Computed values

According to r2SCAN with the coupling to phonons, Lu2NiPd (P4/mmm) has a Sommerfeld coefficient γ in r2SCAN of 6.81 mJ/(mol K²).